Simulation summary

Q: What does B2GP-PLYP-D3(BJ)//ωB97X-D3(BJ) give for gaseous Mg(SH) (name: (sulfanyl)magnesium) (remark: not checked against measurements)?
A: The vertical IP is 7.30 eV, the IP_ad is 7.29 eV, the vertical electron affinity is 1.22 eV, the AEA is 1.34 eV and the first VDE of the corresponding monoanion is 1.40 eV.

Task: estimate the PBE0-D3(BJ)//ωB97X-D3(BJ) result for gaseous GaMe(iBu) (name: isobutyl(methyl)gallium) (remark: not checked against measurements).
Answer: vertical IP 6.71 eV, IP_ad 5.64 eV, vertical electron affinity 0.49 eV, AEA 0.96 eV and first VDE of the corresponding monoanion 1.27 eV

Q: What does PBE0-D3(BJ)//ωB97X-D3(BJ) give for gaseous Sc(NCO)3 (name: tris(isocyanato)scandium) (remark: not checked against measurements)?
A: The vertical IP is 10.25 eV, the IP_ad is 10.16 eV, the vertical electron affinity is 1.60 eV, the AEA is 1.89 eV and the first VDE of the corresponding monoanion is 2.36 eV.

Q: What does PBE0-D3(BJ)//ωB97X-D3(BJ) give for gaseous Rh(N2) (name: (dinitrogen)rhodium) (remark: not checked against measurements)?
A: The vertical IP is 7.41 eV, the IP_ad is 7.37 eV, the vertical electron affinity is 0.70 eV, the AEA is 0.88 eV and the first VDE of the corresponding monoanion is 0.94 eV.

Q: What does CCSD(T)//ωB97X-D3(BJ) give for gaseous SiH3(OMe) (name: methoxysilane) (remark: not checked against measurements)?
A: The vertical IP is 10.87 eV and the IP_ad is 10.29 eV.

Task: estimate the PBE0-D3(BJ)//ωB97X-D3(BJ) result for gaseous Bi(SiH3)2 (name: bis(silyl)bismuth) (remark: not checked against measurements).
Answer: vertical IP 7.71 eV, IP_ad 7.50 eV, vertical electron affinity 1.72 eV, AEA 1.89 eV and first VDE of the corresponding monoanion 2.01 eV

Q: What does r²SCAN-D4//ωB97X-D3(BJ) give for gaseous Ir(CO)4 (name: tetracarbonyliridium) (remark: not checked against measurements)?
A: The vertical IP is 7.51 eV, the IP_ad is 7.20 eV, the vertical electron affinity is 2.07 eV, the AEA is 3.05 eV and the first VDE of the corresponding monoanion is 3.79 eV.

Task: estimate the ωB97M-V//ωB97X-D3(BJ) result for gaseous RhH(PF3)2 (name: hydridobis(trifluorophosphine)rhodium) (remark: not checked against measurements).
Answer: vertical IP 8.84 eV, IP_ad 7.92 eV, vertical electron affinity 1.10 eV, AEA 1.70 eV and first VDE of the corresponding monoanion 2.38 eV

Q: What does r²SCAN-D4//ωB97X-D3(BJ) give for gaseous B(OEt)2 (name: diethoxoboron) (remark: not checked against measurements)?
A: The vertical IP is 7.90 eV, the IP_ad is 5.84 eV, the vertical electron affinity is -0.18 eV, the AEA is 0.30 eV and the first VDE of the corresponding monoanion is 0.64 eV.

Q: What does B2GP-PLYP-D3(BJ)//ωB97X-D3(BJ) give for gaseous W(OMe)4 (name: tetramethoxotungsten) (remark: not checked against measurements)?
A: The vertical IP is 6.62 eV, the IP_ad is 5.98 eV, the AEA is 0.16 eV and the first VDE of the corresponding monoanion is 1.08 eV.

Q: What does ωB97M-V//ωB97X-D3(BJ) give for gaseous [CuH]2 (name: copper monohydride dimer) (remark: not checked against measurements; the double hybrid and the other functionals disagree)?
A: The vertical IP is 8.27 eV.

Task: estimate the B2GP-PLYP-D3(BJ)//ωB97X-D3(BJ) result for gaseous CH2FCF3 (name: 1,1,1,2-tetrafluoroethane).
Answer: vertical IP 13.50 eV and IP_ad 12.01 eV

Q: What does ωB97M-V//ωB97X-D3(BJ) give for gaseous GaHF2 (name: difluorohydridogallium)?
A: The vertical IP is 13.31 eV.

Task: estimate the ωB97M-V//ωB97X-D3(BJ) result for gaseous B(SiH3)2 (name: bis(silyl)boron) (remark: not checked against measurements).
Answer: vertical IP 7.49 eV, IP_ad 7.19 eV, vertical electron affinity 1.25 eV, AEA 1.63 eV and first VDE of the corresponding monoanion 1.89 eV

Q: What does r²SCAN-D4//ωB97X-D3(BJ) give for gaseous BCl2(NMe2) (name: dichloro(dimethylamino)borane) (remark: this method's mean absolute error is over its lab check's limit)?
A: The vertical IP is 9.24 eV.

Task: estimate the r²SCAN-D4//ωB97X-D3(BJ) result for gaseous InCl2(OH) (name: dichloro(hydroxo)indium) (remark: not checked against measurements).
Answer: vertical IP 10.88 eV, IP_ad 10.52 eV, vertical electron affinity 0.94 eV, AEA 2.20 eV and first VDE of the corresponding monoanion 3.18 eV

Task: estimate the PBE0-D3(BJ)//ωB97X-D3(BJ) result for gaseous TeH(tBu) (name: (tert-butyl)hydridotellurium) (remark: not checked against measurements).
Answer: vertical IP 7.97 eV, IP_ad 7.90 eV, electron affinity (adiabatic, anion in loosely held pieces) 0.32 eV and VDE of the anion (dissociated into weakly bound fragments) 2.07 eV

Q: What does r²SCAN-D4//ωB97X-D3(BJ) give for gaseous SiF(OEt) (name: ethoxofluorosilicon) (remark: not checked against measurements)?
A: The vertical IP is 9.67 eV and the IP_ad is 9.03 eV.

Task: estimate the ωB97M-V//ωB97X-D3(BJ) result for gaseous CrF4 (name: chromium tetrafluoride) (remark: not checked against measurements; unsure, as CCSD(T) disagrees).
Answer: vertical IP 12.62 eV and IP_ad 12.22 eV

Task: estimate the B2GP-PLYP-D3(BJ)//ωB97X-D3(BJ) result for gaseous BMe2(NHMe) (name: dimethyl(methylamino)borane).
Answer: vertical IP 9.56 eV

Task: estimate the PBE0-D3(BJ)//ωB97X-D3(BJ) result for gaseous Ru(CNMe) (name: (methyl isocyanide)ruthenium) (remark: not checked against measurements).
Answer: vertical IP 6.40 eV, IP_ad 6.30 eV, vertical electron affinity 0.40 eV, AEA 0.77 eV and first VDE of the corresponding monoanion 0.95 eV

Q: What does ωB97M-V//ωB97X-D3(BJ) give for gaseous MgCp(SH) (name: (cyclopentadienyl)(sulfanyl)magnesium) (remark: not checked against measurements)?
A: The vertical IP is 8.94 eV, the IP_ad is 8.63 eV, the AEA is 0.18 eV and the first VDE of the corresponding monoanion is 0.86 eV.

Q: What does CCSD(T)//ωB97X-D3(BJ) give for gaseous YOF (name: fluorooxoyttrium) (remark: not checked against measurements)?
A: The vertical IP is 9.18 eV, the IP_ad is 8.64 eV, the vertical electron affinity is 1.19 eV, the AEA is 1.28 eV and the first VDE of the corresponding monoanion is 1.31 eV.

Q: What does PBE0-D3(BJ)//ωB97X-D3(BJ) give for gaseous MnBr(CO)5 (name: bromopentacarbonylmanganese) (remark: not checked against measurements; the double hybrid and the other functionals disagree)?
A: The vertical IP is 8.65 eV and the vertical electron affinity is 0.69 eV.